compound; space group; system; theory; remark; result
defect chalcopyrite Ga₂HgSe₄; -; (100)-oriented surface; band alignment (HSE06, as a correction to r²SCAN+rVV10); about 0.3 eV less on a face of like energy; barrier for holes from GaAs by HSE06 at the most stable face 1.44 eV
Cu₄₀Ba₄P₁₆O; P1; without spin polarization; DFT (r2SCAN); -; volume 14.2 Å³ per atom